compound & space group & theory & remark & result \\
\hline
Fe(CO3)(SO4) & P-1 & r²SCAN+U+rVV10 & - & Curie Weiss temperature -57 K \\
C$_{10}$H$_{2}$F$_{4}$ & P2$_{1}$/c & r²SCAN+rVV10 & - & electron mass (along c) 1.5 m_e; electron mass (along b) 34 m_e; electron mass (normal to the bc plane) 41 m_e \\
C$_{28}$H$_{34}$N$_{8}$O$_{4}$Se$_{2}$ & P$\bar{1}$ & r²SCAN+rVV10 & - & distance to the next valence band 0.45 eV \\
Ba$_{2}$Au$_{2}$Sb & C2/m & r²SCAN+rVV10 & - & calculated band gap 0.00 eV \\
Bi$_{2}$CdPtO$_{6}$ & R3 & r²SCAN shifted to the HSE06 gap & - & calculated onset above band gap 0.09 eV; onset of direct absorption at 10 per μm 2.93 eV; direct absorption at 589 nm 0.00 per μm; efficiency of an ideal solar cell 0.5 μm thick by direct absorption 16.4 % \\
Mg$_{3}$MnIr$_{2}$ & Fd$\bar{3}$m & r2SCAN meta-GGA & metallic, and in good metals electrons carry most of the heat & bulk over shear modulus 1.65; longitudinal sound speed 4.76 km/s; transverse sound speed 2.76 km/s; mean sound speed 3.06 km/s; Debye temperature 355 K; minimum lattice thermal conductivity 0.87 W/(m K) \\
Co$_{4}$Pt & I4/m & r2SCAN meta-GGA & - & absorption of a small sphere in water (400 to 700 nm) 13 μm²/μm³; absorption of a small sphere in water (700 to 1350 nm) 3.5 μm²/μm³ \\
uranyl metaborate & C2/c & r²SCAN shifted to the HSE06 gap with spin–orbit coupling & - & onset of direct absorption at 1 per μm 4.48 eV; calculated onset above band gap 0.07 eV; onset of direct absorption at 10 per μm 5.23 eV; direct absorption at 589 nm 0.00 per μm; efficiency of an ideal solar cell 0.5 μm thick by direct absorption 0.0 % \\